First-principles data

[r²SCAN] amorphous oxide with a metal composition of In:Ga:Zn = 1:4:1, 12 In atoms, pristine structure from quench run 5 (remark: such values missed their lab check, which had only other elements; a learned potential made the glass): mean size of the quadrupole coupling C_Q of ¹¹⁵In (over all) = 226 MHz, mean size of the quadrupole coupling C_Q of ¹¹⁵In (over the 7 bonded to 5 O) = 254 MHz, mean size of the quadrupole coupling C_Q of ¹¹⁵In (over the 4 bonded to 6 O) = 187 MHz
[rev-vdW-DF2//r2SCAN+rVV10] MoCl5 adsorbed on a free monolayer of WSe2, coverage 0.66 per nm², intact (remark: not checked against measurements; the gap nearly closes, so it's sensitive to the cell and method): adsorption energy (negative if bound) = -0.54 eV
[r2SCAN molecular dynamics] H-saturated 4H-SiC(0001) in which each topmost Si carries one H, recoil ejection of C from the surface, outward normal impulse on the carbon atom, bound to the surface via 4 silicon neighbors and recessed 2.10 Å from the highest atom, recoil energy 19.71 eV, one trajectory in a 0.98 nm² cell at 0 K: gain in potential energy (at 33.01 fs) = 14.40 eV, gain in potential energy (at 43.8 fs) = 15.38 eV, gain in potential energy (at 55.57 fs) = 17.61 eV, gain in potential energy (at 69.99 fs) = 17.04 eV
[r2SCAN with half a core hole] InGaZnO4 (amorphous, low density, 4.75 g/cm³), mean spectrum of 8 random O atoms, non-defective cell, melt-quench realization 6, spectrum broadened by 1 eV, photon energies calibrated using the experimental ZnO peak (remark: not checked against measurements; a learned potential made the glass): peak cross-section of the O K-edge absorption (1st of 2 peaks) = 0.90 Mb, peak cross-section of the O K-edge absorption (2nd of 2 peaks) = 0.90 Mb